First-principles data

Within rev-vdW-DF2, cyclo[C(CH₂CH₃)CH₂CH₂CHCH]* on Ru(0001) is found to have a smallest bond length between C of the adsorbate and Ru of the surface of 2.14 Å, a smallest bond length between H of the adsorbate and Ru of the surface of 2.00 Å, a maximum C–C bond distance in the adsorbate of 1.54 Å and a d_C–H of the adsorbed species of 1.14 Å.